DFT results

| Compound | Symmetry | Functional | Remark | Ratio of bulk modulus to shear modulus | Longitudinal speed of sound [km s⁻¹] | vt [km s⁻¹] | Mean sound velocity vm [km s⁻¹] | Debye temp. [K] | κph,min [W m-1 K-1] |
|---|---|---|---|---|---|---|---|---|---|
| rhombohedral AgAuBa6 | R-3, rhombohedral | r2SCAN | metallic, and in good metals electrons carry most of the heat | 1.77 | 2.20 | 1.25 | 1.39 | 109 | 0.18 |